Mg2SnSiN4 (I-4), Zn substituting for Mg (site 1 of 2), 1 in 8 / MACE-MPA-0 (machine-learned potential) / substitutional energy: 1.5 eV
monoclinic Sn₄Au₃AgLa₃ (No. 8) / PET-MAD-S 1.6 (machine-learned potential) / B_0: 68 GPa
GaAl3PSb3 (Pm) / PBEsol+D3 (remark: doubtful: it includes the strain energy of another functional's geometry) / formation energy per atom: -0.2 eV per atom
tetragonal Pb₃S₂Se (No. 139), As_S, 1 in 10 / SevenNet-l3i5 (machine-learned potential) / substitutional energy: 1.0 eV
orthorhombic CuNa₂P (No. 63), Se_P, 1 in 8 / AM05 (remark: doubtful: it includes the strain energy of another functional's geometry) / substitutional energy: -0.4 eV
monoclinic AlCsS₂ (No. 15) / PBEsol / V/N: 30 Å3/atom
Zr2CN (R-3m), (11-20) surface, 8.2 Å film / PBEsol / average DOS within approximately ±0.2 eV of the Fermi level: 0.323 states/eV per atom
hexagonal MoWSb₂ (No. 187), (11-20) surface, 5.4 Å film / AM05 / average DOS within approximately ±0.2 eV of the Fermi level: 0.620 states/eV per atom